Simulation summary

| Crystal | Case | Functional | Remark | Cu 2p3/2 binding energy (referenced to the Fermi level, calibrated to one measured line) [eV] | Cu 2p3/2 core-level shift with respect to the substrate line [eV] | Cu 2p3/2 initial-state shift vs. the substrate line [eV] | Cu 2p3/2 final-state shift vs. the substrate line [eV] |
|---|---|---|---|---|---|---|---|
| Cu(111) (clean surface) | surface Cu atom (bonded to 9 Cu, and to Sn of the adsorbate; 0.1 Å below the adsorbate-free surface's top heavy atom) beside reacted SnBr4 (split into Br2Sn (on Cu) and 2 × Br (on Cu)), θ = 1.14 nm⁻² | r²SCAN ΔSCF on r²SCAN+rVV10 geometries | its lab check passed, but had no case like this; other products may be lower | 933.02 | 0.21 | 0.23 | -0.02 |